Calculated properties

We ran HSE06 on r2SCAN geometries on an O atom (bonded to 1 In, 1 Ga and 1 Zn; to 1 In, 1 Ga and 2 Zn without the defect; 2.83 Å from the defect) at an O vacancy holding one H (charge +1; as H on metal; the missing O was bonded to 1 In, 1 Ga and 1 Zn; nearest metals Ga at 1.6 Å, Zn at 2.0 Å, In at 2.4 Å, Zn at 3.5 Å and Zn at 3.7 Å) in a-In–Ga–Zn–O with cation ratio In:Ga:Zn = 2:1:2 (remark: such values missed their lab check; a learned potential made the glass) and found that its NQCC C_Q for ¹⁷O is 4.41 MHz.
We ran r2SCAN-D4/SMD//B3LYP-D4 on Si(SiH₃)₂(OH)-H + F⁻ (aqueous Si-H cleavage, Si cluster model) (3 further explicit waters, etchant at 1 mol/L, associative path) (remark: this method missed its lab check; the change with temperature is unreliable) and found that its log10 of the pseudo-first-order Eyring rate constant per bond in s⁻¹ at 80 °C and 1 mol/L etchant is 1.8.
When one Kr atom in amorphous-phase HfO₂ (at one cell's bottleneck, in a ring of 5 Hf and 5 O atoms, centred 0.69 Å from the nearest atom of the undisturbed glass, closest contact Kr to Hf 2.53 Å) is calculated with r2SCAN on r2SCAN+rVV10 geometries (remark: not checked against measurements; a learned potential made the glass; bonds of the glass change; a lower path may be missing), the bottleneck energy of the easiest permeation path through the glass, relative to the permeant in vacuum is 6.97 eV and the overall diffusion barrier along the optimal minimum-energy path (MEP) through the glass, referenced to the lowest-energy site is 5.26 eV.
When Sb-doped Si (Fd-3m, 3.12 at.% substitutional Sb, 1.5×10²¹ cm⁻³) (periodic array of neutral dopants, at the undoped r2SCAN lattice, no spin-orbit coupling) is calculated with HSE06 on r2SCAN geometries (remark: not checked against measurements), the Fermi level position above the conduction band edge of the undoped host in the rigid-band approximation (RBA) at the same electron count is 0.358 eV and the density of states at the Fermi energy for a rigid-band model of the pristine host with equal electron density is 7.6e+21 per eV per cm³.